Calculated properties

Crystal	Space group	Case	Functional	Remark	Result	experiment
δ′-niobium(III) nitride	#194	P63/mmc symmetry prior to optimization	DFT-LDA	doubtful: it includes the strain energy of another functional's geometry	formation enthalpy -1.56 eV per atom	NbN (phase not stated): formation enthalpy = -56.2 kcal/mol, or -1.22 eV/atom (298 K)
Ag5Au3Sb4	Pmm2	-	DFT-LDA	-	formation enthalpy 0.10 eV per atom	-
Ag2Nb3S6Te	Amm2	-1.5% biaxial strain in the (001) plane	r2SCAN meta-GGA	-	electronic DOS in a window of about ±0.4 eV centered on the Fermi energy 0.353 states/eV per atom; E_strain 6.058 meV per atom; average in-plane stress (tensile positive) -3.261 GPa	-
Sn2S2SeTe	#156	-2% equibiaxial strain in (0001)	PBE+D3(BJ)	-	electronic DOS in a window of about ±0.2 eV centered on the Fermi energy 0.253 states/eV per atom; E_strain 7.283 meV per atom; average in-plane stress (tensile positive) -2.299 GPa	-